When Zr$_2$SiN$_4$ (space group No. 74) is calculated with PET-OMat-S (machine-learned potential), the formation energy from the elements is -1.14 eV atom⁻¹.
We ran DFT-PBEsol on Hf2Si2PI (space group P4mm) and found that its formation energy from the elements is -0.73 eV atom⁻¹.
We ran DFT-PBE on SrSn$_3$ (space group No. 221) and found that its formation energy from the elements is -0.37 eV atom⁻¹.
When InBP$_2$ (space group No. 187) is calculated with DFT (LDA), the formation energy from the elements is 1.00 eV atom⁻¹.